First-principles data

Crystal	Symmetry	System	Theory	Remark	Result
zinc-blende Si0.5Ge0.5	No. 216	oxygen at an interstitial site paired with a boron-for-silicon substitution, an ordered alloy, in its lowest form at each charge	HSE06 hybrid DFT	not checked against measurements	lowest principal value of the elastic dipole tensor for q = -1, E_F = E_VBM (positive = expansive) -7.3 eV; intermediate principal component of the defect elastic dipole in charge state -1, Fermi energy at the valence-band maximum, positive for a defect that expands the host -7.1 eV; elastic dipole tensor, max. principal value (q = -1, E_F at VBM, > 0 for expansion) 7.0 eV
glassy InGaZnO4	-	Zn atom (bonded to 4 O; to 5 O without the defect; 3.93 Å from the defect) at an O vacancy (charge +2; the missing O was bonded to 2 In and 1 Zn; nearest metals In at 2.0 Å, In at 2.1 Å, Zn at 2.8 Å, Zn at 3.5 Å and Ga at 3.6 Å)	HSE06 on r²SCAN geometries	such values missed their lab check; a learned potential made the glass; includes a lasting rearrangement of the glass	zinc-67 quadrupolar coupling C_Q -35.2 MHz
α-quartz SiO2	P3221	interstitial H, charge 0, spin 1/2, about C2 symmetry, nucleus: Si with 4 O at 1.61 Å, 3.62 Å from the atom with the most spin, mean of 2 alike	PBEsol on HSE06 geometries	this charge is never the stable one	Voronoi spin population of the atom 0.003 electrons
Rh	No. 225	unsupported 1.1-nm-thick nanosheet with (111) faces, made, 5 atomic layers, with 8 N atoms/nm² adsorbed in an ordered layer on the top face	PBEsol on rescaled r²SCAN geometries	this method missed its lab check on elements' work functions	average work function of the top and bottom surfaces 5.66 eV
CH2CHCH* -> CHCHCH* + H* on PtSi(011) with Si termination, in the b < a < c setting	-	-	rev-vdW-DF2	not checked against measurements	ΔE_r (each adsorbed species calculated separately) 0.27 eV
H-terminated Si(110) with one H per top-layer Si atom	-	etch step I(g) → I (on its neighbour Si), with the surface's Si-Si parted (the first reaction of I• near the Si-Si chain bond of (*Si)(*SiH)2SiI), 1.25 nm² cell	transition-state theory on rev-vdW-DF2//r²SCAN+rVV10	r2SCAN+rVV10 missed its lab check on barriers; a barrierless path may exist; another bond may react more easily; semilocal DFT tends to lower or remove radicals' barriers	log10 of the unimolecular rate constant in s⁻¹ at 25 °C, adsorbed state to transition state 8.9; log10 of the unimolecular rate constant in s⁻¹ at 250 °C, adsorbed state to transition state 10.6; log10 of the unimolecular rate constant in s⁻¹ at 600 °C, adsorbed state to transition state 11.5
a shorted capacitor of tetragonal (P4mm) PbTiO3 (001) between Pt(001) electrodes	-	17 cation planes thick, ending in TiO2, fcc Pt strained to fit the film, abrupt single-domain model, with Nb in place of all the outermost cations at its top interface, at the bottom electrode	LDA on r²SCAN+rVV10 geometries	the same calculation in r2SCAN+rVV10 missed its lab check; a band edge may be pinned at the Fermi level; includes any change in the interface's bonding	change in electron Schottky barrier height on polarization reversal (P away from minus toward the electrode) 0.34 eV
amorphous multicomponent oxide with In, Ga and Zn cations in a mole ratio of 1:3:6	-	O atom (bonded to 2 Ga and 2 Zn at 1.88 to 2.19 Å), defect-free, quenched sample 3	r²SCAN with semicore states	such values missed their lab check; a learned potential made the glass	C_Q(¹⁷O) 1.89 MHz
monoclinic Ga2O3	-	nitrogen-for-oxygen substitution paired with a carbon-for-oxygen substitution, charge 0, spin 1/2, on the O site with 3 Ga at a mean 1.87 Å and the O site with 3 Ga at a mean 1.87 Å, about Cs symmetry, nucleus: N with 1 C at 1.43 Å and 3 Ga at 1.97 to 2.06 Å, part of the defect, 1.43 Å from the atom with the most spin	DD-PBE0 on HSE06 geometries	this charge is never the stable one	¹⁴N isotropic hyperfine coupling constant 3.23 MHz; b(¹⁴N) in A∥ = a + 2b 7.87 MHz; Voronoi spin population of the atom 0.144 electrons
GaN:S (P63mc, [S] = 1.2×10²¹ cm⁻³, 2.78% of N sites)	-	periodic array of neutral dopants, at the undoped r2SCAN lattice, no spin-orbit coupling	r2SCAN meta-GGA	not checked against measurements	E_F − E_CBM 1.316 eV
gas-phase electron-impact dissociative ionization HfH2F + e⁻ → H⁺ + HfHF + 2e⁻	-	-	ωB97M-V//ωB97X-D3(BJ)	not checked against measurements; a structure keeps a stray imaginary mode; spin-contaminated	0 K thermochemical limit for the reaction 16.62 eV
h-BN	-	nitrogen monovacancy, at the measured lattice, charge +1, atom: B with 2 N at 1.41 to 1.42 Å, 1.5 Å from the defect	r2SCAN meta-GGA	the vacancy's electrons may be shared out unevenly	B Bader charge q (ground state) 1.70 e; change in B Bader charge relative to the perfect crystal -0.52 e
3C-SiC	-	argon at an interstitial site	DD-RSH-CAM	-	shortest Ar–C bond length, q = +2 1.74 Å; shortest Ar–C bond length, q = +1 1.74 Å; shortest Ar–C bond length, q = 0 1.75 Å
gaseous OsI3	-	name: osmium triiodide	ωB97X-D3(BJ)	-	vibrational wavenumber in the harmonic approximation (mode 1 out of 6, lowest first) 26 1/cm; vibrational wavenumber in the harmonic approximation (mode 2 out of 6, lowest first) 50 1/cm; vibrational wavenumber in the harmonic approximation (mode 3 out of 6, lowest first) 51 1/cm; vibrational wavenumber in the harmonic approximation (mode 4 out of 6, lowest first) 189 1/cm; vibrational wavenumber in the harmonic approximation (mode 5 out of 6, lowest first) 248 1/cm; vibrational wavenumber in the harmonic approximation (mode 6 out of 6, lowest first) 256 1/cm
the gas-phase dissociative ionization e⁻ + CHF2I → CF2I + H⁺ + 2 e⁻	-	-	PBE0-D3(BJ)//ωB97X-D3(BJ)	-	0 K thermochemical limit for the reaction 17.63 eV
reaction WOF4(g) + 5 SiH2I2(g) → WSi2(s) + 2 SiF2(g) + SiO(g) + 10 HI(g)	-	-	ωB97M-V with measured sublimation enthalpies and rev-vdW-DF2's formation energy of the solid	this method missed its lab check	298 K reaction enthalpy 5.17 eV
amorphous In-Zn-O with In:Zn = 2:1	-	O atom (bonded to 3 In; 3.55 Å from the defect) at an O vacancy holding one H (charge +1; as H on metal; the missing O was bonded to 3 In; nearest metals In at 1.8 Å, In at 2.1 Å, In at 3.5 Å, In at 3.6 Å and In at 3.6 Å)	r2SCAN meta-GGA	not checked against measurements; a learned potential made the glass; includes a lasting rearrangement of the glass; without the cell's charged background, about 0.2 eV higher per unit of positive charge; with the core hole its sign may differ	initial-state O 1s core-level binding energy shift relative to the O average in the defect-free film -0.36 eV; O 1s binding energy shift without final-state effects, relative to the same atom in the absence of the defect 0.04 eV
amorphous multicomponent oxide with In, Ga and Zn cations in a mole ratio of 1:4:1	-	O atom (bonded to 1 In and 1 Ga at 1.80 to 2.03 Å), defect-free, quenched sample 2	LAK on r²SCAN geometries	such values missed their lab check; a learned potential made the glass	C_Q(¹⁷O) 4.68 MHz
clean GaN (11-20) facet	-	reaction Ge (adatom) + Ga (top layer) → Ge (top layer) + Ga (adatom) (an adatom's exchange into the top layer), 1.14 nm² cell	rev-vdW-DF2//r²SCAN+rVV10	not checked against measurements	energy of the products relative to the reactants -0.53 eV
InSb	F-43m	S on Sb's site at the intrinsic stacking fault on (111), charge +1, relative to its site in the bulk on the polar fault's lower-energy side	PBEsol on rescaled r²SCAN geometries (VASP)	not checked against measurements; the reference site may not be converged; uncertain by about 0.005 eV from the potential step across the fault	E_site (hexagonal stacking, 0.5 Å from the fault midplane toward the anion face) -0.019 eV; segregation energy in a hexagonally stacked layer 3.3 Å from the fault centre towards the cation face -0.007 eV
isolated W⁰–Au⁰ atom pair	-	lowest electronic state found, the interaction energy over the bare nuclei's repulsion	scalar-relativistic r²SCAN	not checked against measurements; lacks spin-orbit coupling, which matters here	screening function at r = 1.1 Å 0.00252; screening function at r = 1.2 Å 0.00172; screening function at r = 1.3 Å 0.00118; screening function at r = 1.4 Å 0.000804; screening function at r = 1.5 Å 0.000543; screening function at r = 1.6 Å 0.000355
amorphous In-Ga oxide (In:Ga = 2:1)	-	Ga atom (bonded to 4 O at 1.84 to 1.91 Å), defect-free, quenched sample 1	LAK on r²SCAN geometries	such values missed their lab check; a learned potential made the glass	C_Q(⁷¹Ga) 18.2 MHz
ZrIn3	No. 139	r2SCAN structure	LAK	-	⟨v_F⟩ 7.86 ×10⁵ m/s
gas-phase reaction [HfCl4]2 → 2 HfCl4	-	-	CCSD(T)//PBE0-D3(BJ)	not checked against measurements	dissociation enthalpy at 298 K 37.5 kJ mol⁻¹